DFT results

[HSE06] Mg₃Y₃AgZn₂ [P6̄2m, hexagonal] (remark: doubtful: it includes the strain energy of another functional's geometry): formation energy = -0.32 eV/atom